Computed values

VReS4, 2D sheet, biaxially strained in plane by -2%; DFT (PBEsol); effective mass of electrons 0.58 m_0
H2FeO2, 2D sheet, biaxially strained in plane by -0.5%; MACE-MPA-0 (machine-learned potential) (remark: without LO-TO splitting); top zone-centre optical mode 3794 1/cm
NbSSe in P-3m1, no. 164; r2SCAN+rVV10 (remark: doubtful: it includes the strain energy of another functional's geometry); heat of formation -1.12 eV/atom
PtNi3GeSi3 in Pm, no. 6, uniaxial strain ∥ [100]: +3%, transverse dimensions constant; DFT (PBE); density of states within about 0.2 eV of the Fermi energy 0.295 states/eV per atom
ordered CsPbCl1.5I1.5 in Pmm2, no. 25, pressurized to 1 GPa; DFT (PBEsol); calculated electronic band gap 1.73 eV
Cu2OSe in R-3m, no. 166; DFT (PBE); V/N 12.9 A^3/atom
BaCrSb2 in I4/mmm, no. 139; DFT (PBEsol); V/N 28.6 A^3/atom
ZnSn3O4 in Pmm2, no. 25, pressurized to 4.5 GPa; HSEsol (remark: doubtful: the step to a band edge, which was taken from another method's bands, may not hold here); calculated electronic band gap 0.44 eV